First-principles data

At the PBEsol level, the ZrNiGe (10-10) surface (P63mc) (3.5 Å slab) shows a work function of 4.71 eV.

At the HSE06 level, YbFe2Ge2 (I4/mmm) (remark: doubtful: the result may owe much to the strain of another method's geometry) shows a magnetic moment per atom of 0.97 μB per atom.

At the HSE06 level, the (010) surface of ScTa2Ru (Immm) (6.7 Å film) shows a calculated electronic band gap of 0.00 eV.

At the SevenNet-0+D3(BJ) (machine-learned potential) level, a sheet of Na2PdCl6 (R-3) (1 layer) (remark: doubtful) shows a cleavage energy of 0.27 J m⁻².

According to PBEsol, Na5AuBr4 (C2/m) has a directionally averaged hole effective mass (harmonic mean) of 1.380 m_e.

According to HSE12s, the BaSrPtGe (11-20) surface (R3m) (4.4 Å slab) has a calculated electronic band gap of 0.00 eV.

At the HLE17 level, a (101) film of Ca4PtAu (about 12 Å thick ({111} on the underlying cubic axes), with Y for the outermost Ca) shows a mean density of states in a window of roughly ±0.2 eV centred on E_F of 1.046 states/eV per atom.

At the r2SCAN level, Ta substituting for Ti (site 1 of 2) in Ti3GeO8 (P-4m2) (1 in 12) shows a ΔE_sub of 0.98 eV.

According to HSE06, the neutral copper vacancy (V_Cu) (next to 3 Al and 9 Cu) in Ag3Cu2Al3 (P3m1) (32-atom cell, chemical potentials of the pure elements) (remark: doubtful: it includes the strain energy of another functional's geometry) has an E_f of 0.80 eV.

At the r2SCAN level, the TiTaNbRh (110) surface (F-43m) (6.7 Å slab) shows a work function of 4.43 eV.

At the r²SCAN+rVV10 level, the (110) surface of Sc2NiAg (P4/mmm) (4.5 Å film) shows a surface energy γ of 1.38 J m⁻².

At the LDA level, tungsten substituting for molybdenum (W_Mo) (site 1 of 2) in Zn3Mo2O9 (P21/m) (1/4 substitution) shows a calculated maximum gap around the Fermi energy of 2.965 eV and a calculated HOMO-LUMO gap of 2.965 eV.

At the PBEsol level, Zr6AlO (R-3) shows a mean atomic volume of 19.2 Å^3/atom.

At the PBEsol level, the Cr3CN (110) surface (Cmcm) (5.3 Å slab) shows a work function of 4.27 eV.

According to HSE06, oxygen substituting for boron (O_B) in SrRh2B2 (Fddd) (1/12 substitution) has a ΔE_sub of 0.10 eV.

At the HISS level, the KSrRhH6 (110) surface (F-43m) (8.1 Å slab) shows an ionization potential of 6.28 eV.

According to PBEsol, Rb2ZrBr6 (Fm-3m) has a mean atomic volume of 33.2 Å^3/atom.

At the HSE06 level, the (010) surface of YS2 (C2/m) (8.5 Å film) shows a calculated electronic band gap of 2.84 eV.

At the rev-vdW-DF2 level, the VRuCoGa (110) surface (P4mm) (4.2 Å slab) (remark: doubtful: it includes the strain energy of another functional's geometry) shows a surface energy γ of 1.99 J m⁻².

According to r2SCAN, Sn substituting for Si (site 2 of 2) in α-Si3N4 (P31c) (1 in 12) has a lattice constant a of 7.887 Å, a unit-cell edge length c of 5.684 Å, an average distance from the dopant site to its 4 nearest neighbors of 1.976 Å and a volume change per atom of 4.330 %.

At the revTPSS level, stillwellite-type SrBPO5 (P3221) (remark: doubtful: it includes the strain energy of another functional's geometry) shows an enthalpy of formation of -2.68 eV per atom.

At the r2SCAN level, the InGaTe3 (010) surface (P21/c) (8.1 Å slab) shows an electron affinity χ of 4.28 eV.

At the r2SCAN level, In substituting for Ga in TiRhPdGa (I-4m2) (1 in 8) shows a ΔE_sub of 0.65 eV.

At the r2SCAN level, the GdRuSi (100) surface (P4/nmm) (10.4 Å slab) shows a magnetic moment per atom of 2.54 μB per atom.